GaHg3Sr4 [Pmm2] by DFT (r2SCAN) => E_form -0.51 eV per atom
GeSSnTe [R3m] by DFT (PBEsol) => atomic volume 25.1 Å³/atom
AgBi2HgSr2 [P3m1], 1 + 1 superlattice by hybrid DFT (HSE06) => DOS within ~0.4 eV of EF 0.331 states/eV per atom, maximum zone-centre phonon frequency ω_max of the modelled cell 123.6 cm^-1
Mg5Y [Cmmm] by DFT (r2SCAN) => lattice parameter a 4.546 Å, length of lattice vector b 13.40 Å, lattice constant c 4.794 Å, crystal density 2.394 g/cm3, mean NN distance 3.141 Å, average bond length from Mg to its 12 closest atoms 3.250 Å
NiSiGe [P4/nmm], 1 + 1 superlattice by HISS => atomic volume 13.8 Å³/atom
A-type lanthanum sesquioxide by TPSS (remark: doubtful) => CBM effective mass 1.34 mₑ
HfN2Zr [P63/mmc] by LAK (remark: doubtful: it includes the strain energy of another functional's geometry) => E_form -1.90 eV per atom
HfVSe2S2 [P3m1], 4 + 4 superlattice by HSE06+D3(BJ) => maximum atom-resolved spin moment 1.335 μ_B